Computed values

Pt2Si (space group I4/mmm, no. 139), (001)-plane biaxial strain: +3%, cell clamped out of plane / PET-MAD-S 1.6 (machine-learned potential) (remark: doubtful) / E_strained − E_unstrained 33.27 meV per atom / average in-plane stress (σxx + σyy)/2 (tensile > 0) 10.82 GPa
Li2ZrN2 (space group P-3m1, no. 164), (0001)-plane biaxial strain: +0.8% / PBEsol / longitudinal sound speed in the polycrystalline material 8.147 km s⁻¹ / transverse wave speed cT in a polycrystalline solid 5.164 km s⁻¹ / elastic Debye temperature θD 782.7 K
L12 Pt3In / r2SCAN / near-Fermi-level density of states (DOS, window half-width ≈ 0.2 eV) 0.716 states/eV per atom / mean Fermi velocity ⟨vF⟩ 4.152 10⁵ m/s / direction-averaged ωp 4.999 eV / product of resistivity and electron mean free path, averaged over directions 9.634 10⁻¹⁶ Ω m²
HfNbC2 (space group P-3m1, no. 164) / MACE-MPA-0 (machine-learned potential) / K0 241 GPa
TiMoGe4 (space group P4/mmm) / PBEsol / phonon-induced electrical resistivity parallel to the basal plane at 300 K 17.92 μΩ cm / e-ph resistivity at 300 K (I ∥ c) 28.25 μΩ cm / electron-phonon interaction constant lambda 0.323 / electron mean free path (EMFP) at 300 K 8.534 nm
MoAg (space group P4/nmm, no. 129) / r2SCAN / cell volume per atom 16.7 Å3/atom
AuIn2 (space group Fm-3m), -3% biaxial strain in the (001) plane / PBEsol+D3(BJ) (remark: doubtful) / E_strained − E_unstrained 12.06 meV per atom
RbKTe (space group F-43m) / rSCAN / elastic Debye temperature θD 130.9 K
TaVC2 (space group P-6m2) / r²SCAN+SOC / cell volume per atom 11.9 Å3/atom
Sr2ZnN2 (space group I4/mmm, no. 139), (001)-plane biaxial strain: +2.25% / RPBE (remark: doubtful) / hole effective mass mh* harmonically averaged over directions 0.839 mₑ
HfAu2In (space group Fm-3m, no. 225) / LDA (remark: doubtful) / mean Fermi velocity ⟨vF⟩ 8.168 10⁵ m/s
β-tin Si (space group I41/amd, no. 141) / LDA (VWN) / near-Fermi-level density of states (DOS, window half-width ≈ 0.2 eV) 0.354 states/eV per atom / mean Fermi velocity ⟨vF⟩ 12.78 10⁵ m/s